Within PBE0-D3(BJ)//ωB97X-D3(BJ), the gas-phase dissociative ionization e⁻ + MoBr2(CO) → MoBr2 + CO⁺ + 2 e⁻ (remark: not checked against measurements) is found to have a 0 K thermochemical limit for the reaction of 15.23 eV.
the gas-phase ion-pair formation e⁻ + SnMe(OH)2 → Sn(OH)2⁻ + CH3⁺ + e⁻ was studied in r²SCAN-D4//ωB97X-D3(BJ) (remark: not checked against measurements), where its 0 K thermochemical limit for the reaction equals 10.29 eV.
BI⁺ formation from gas-phase BFI (e⁻ + BFI → BI⁺ + F + 2e⁻) was studied in ωB97M-V//ωB97X-D3(BJ) (remark: not checked against measurements), where its 0 K thermochemical limit for the reaction equals 14.89 eV.
Within B2GP-PLYP-D3(BJ)//ωB97X-D3(BJ), the gas-phase ion-pair formation e⁻ + toluene → C7H7⁺ (SMILES Cc1[c]cccc1) + H⁻ + e⁻ (remark: not checked against measurements) is found to have a 0 K thermochemical limit for the reaction of 12.15 eV.
dissociative electron ionization of gaseous Si(CF3)2 to CF3, rearranged Si(CF3)⁺ and 2e⁻ was studied in ωB97M-V//ωB97X-D3(BJ) (remark: not checked against measurements), where its 0 K thermochemical limit for the reaction equals 9.46 eV.
Within CCSD(T)//ωB97X-D3(BJ), dissociative electron attachment to gas-phase YCl3(C2H4) producing YCl3⁻ and C2H4 (remark: not checked against measurements) is found to have a 0 K thermochemical limit for the reaction of -0.74 eV.
the gas-phase dissociative electron attachment e⁻ + BMeF2 → BF2 + CH3⁻ was studied in CCSD(T)//ωB97X-D3(BJ) (remark: not checked against measurements), where its 0 K thermochemical limit for the reaction equals 4.61 eV.
the gas-phase dissociative electron attachment e⁻ + InH3(NHMe2) → InH2(NHMe2) + H⁻ was studied in ωB97M-V//ωB97X-D3(BJ) (remark: not checked against measurements), where its 0 K thermochemical limit for the reaction equals 2.44 eV.
Within r²SCAN-D4//ωB97X-D3(BJ), the gas-phase dissociative ionization e⁻ + SiBr(OMe) → SiBr + OCH3⁺ (rearranged) + 2 e⁻ (remark: not checked against measurements) is found to have a 0 K thermochemical limit for the reaction of 11.94 eV.
the gas-phase dissociative electron attachment e⁻ + Si(NH2)(OMe) → Si(NH2) + OCH3⁻ was studied in CCSD(T)//ωB97X-D3(BJ) (remark: not checked against measurements), where its 0 K thermochemical limit for the reaction equals 3.10 eV.
the gas-phase dissociative electron attachment e⁻ + RuEt → Ru + C2H5⁻ was studied in ωB97M-V//ωB97X-D3(BJ) (remark: not checked against measurements; a species has a lower, rearranged form; an atom's spin-orbit lowering may be too small), where its 0 K thermochemical limit for the reaction equals 2.39 eV.
the gas-phase ion-pair formation e⁻ + TiCl(OEt) → TiCl⁻ + OEt⁺ (rearranged) + e⁻ was studied in PBE0-D3(BJ)//ωB97X-D3(BJ) (remark: not checked against measurements), where its 0 K thermochemical limit for the reaction equals 10.04 eV.
the gas-phase ion-pair formation e⁻ + SnCl3(NSi2H6) → SnCl3⁻ + NSi2H6⁺ (rearranged) + e⁻ was studied in ωB97M-V//ωB97X-D3(BJ) (remark: not checked against measurements), where its 0 K thermochemical limit for the reaction equals 4.96 eV.
Within CCSD(T)//ωB97X-D3(BJ), the gas-phase dissociative ionization e⁻ + Se(OEt)2 → Se(OEt)⁺ + OEt + 2 e⁻ (remark: not checked against measurements; a structure keeps a stray imaginary mode) is found to have a 0 K thermochemical limit for the reaction of 11.08 eV.
the gas-phase ion-pair formation e⁻ + Ru(iPrCp)2 → Ru(iPrCp)⁺ + iPrCp⁻ + e⁻ was studied in B2GP-PLYP-D3(BJ)//ωB97X-D3(BJ) (remark: not checked against measurements), where its 0 K thermochemical limit for the reaction equals 9.97 eV.
Within PBE0-D3(BJ)//ωB97X-D3(BJ), the gas-phase ion-pair formation e⁻ + InMe(NHMe) → InMe⁻ + NHMe⁺ (rearranged) + e⁻ (remark: not checked against measurements) is found to have a 0 K thermochemical limit for the reaction of 7.16 eV.
the gas-phase dissociative electron attachment e⁻ + MoOClBr → MoOBr⁻ + Cl was studied in B2GP-PLYP-D3(BJ)//ωB97X-D3(BJ) (remark: not checked against measurements; a ground state's spin is unsure), where its 0 K thermochemical limit for the reaction equals 2.97 eV.
the gas-phase dissociative electron attachment e⁻ + YOF → YO⁻ + F was studied in r²SCAN-D4//ωB97X-D3(BJ) (remark: not checked against measurements), where its 0 K thermochemical limit for the reaction equals 4.88 eV.
the gas-phase dissociative ionization e⁻ + BMe2(OSiH3) → BMe2⁺ + SiH3O + 2 e⁻ was studied in PBE0-D3(BJ)//ωB97X-D3(BJ) (remark: not checked against measurements), where its 0 K thermochemical limit for the reaction equals 12.28 eV.
the gas-phase dissociative electron attachment e⁻ + ZnCl(OEt) → ZnCl + OEt⁻ was studied in PBE0-D3(BJ)//ωB97X-D3(BJ) (remark: not checked against measurements), where its 0 K thermochemical limit for the reaction equals 1.82 eV.
Within r²SCAN-D4//ωB97X-D3(BJ), the gas-phase dissociative ionization e⁻ + tBuCl → CH3CCl(CH2)CH3⁺ (rearranged) + H + 2 e⁻ (parent molecule: tert-butyl chloride) is found to have a 0 K thermochemical limit for the reaction of 11.08 eV.
the gas-phase electron-impact dissociative ionization Ta(CF3)Cl4 + e⁻ → Cl⁺ + Ta(CF3)Cl3 + 2e⁻ was studied in PBE0-D3(BJ)//ωB97X-D3(BJ) (remark: not checked against measurements), where its 0 K thermochemical limit for the reaction equals 16.70 eV.
dissociative electron attachment to gas-phase CoCl(CO)2 producing CoCl(CO)⁻ and CO was studied in ωB97M-V//ωB97X-D3(BJ) (remark: not checked against measurements; spin-contaminated), where its 0 K thermochemical limit for the reaction equals -0.80 eV.
Within CCSD(T)//ωB97X-D3(BJ), the gas-phase dissociative ionization e⁻ + ZnH(NEtMe) → Zn(NEtMe)⁺ + H + 2 e⁻ (remark: not checked against measurements) is found to have a 0 K thermochemical limit for the reaction of 10.82 eV.
dissociative electron attachment to gas-phase RhS yielding S⁻ and Rh was studied in PBE0-D3(BJ)//ωB97X-D3(BJ) (remark: not checked against measurements; a ground state's spin is unsure; an atom's spin-orbit lowering may be too small), where its 0 K thermochemical limit for the reaction equals 1.48 eV.
e + PCl2(NCO) → NCO + PCl2+ + 2e (dissociative ionization, gas phase) was studied in CCSD(T)//ωB97X-D3(BJ) (remark: not checked against measurements), where its 0 K thermochemical limit for the reaction equals 12.16 eV.
Within CCSD(T)//ωB97X-D3(BJ), the gas-phase dissociative ionization e⁻ + AlMe2Cl → AlMeCl + CH3⁺ + 2 e⁻ (remark: not checked against measurements) is found to have a 0 K thermochemical limit for the reaction of 13.35 eV.
Within ωB97M-V//ωB97X-D3(BJ), dissociative electron attachment to gas-phase Si(O)HBr yielding SiOBr⁻ + H (remark: not checked against measurements) is found to have a 0 K thermochemical limit for the reaction of 0.14 eV.
the gas-phase dissociative electron attachment e⁻ + BCl2(OiPr) → BCl2 + OiPr⁻ was studied in CCSD(T)//ωB97X-D3(BJ) (remark: not checked against measurements), where its 0 K thermochemical limit for the reaction equals 4.14 eV.
Within CCSD(T)//ωB97X-D3(BJ), the gas-phase dissociative electron attachment e⁻ + BF2Cl → BF2 + Cl⁻ (remark: not checked against measurements) is found to have a 0 K thermochemical limit for the reaction of 1.69 eV.
Within r²SCAN-D4//ωB97X-D3(BJ), the gas-phase dissociative electron attachment e⁻ + tmeda → (CH3)2NCHCH2N(CH3)2⁻ + H (parent molecule: tetramethylethylenediamine) (remark: not checked against measurements) is found to have a 0 K thermochemical limit for the reaction of 3.73 eV.
the gas-phase dissociative ionization e⁻ + InMe(NH2)2 → InMe(NH2)⁺ + NH2 + 2 e⁻ was studied in CCSD(T)//ωB97X-D3(BJ) (remark: not checked against measurements), where its 0 K thermochemical limit for the reaction equals 9.44 eV.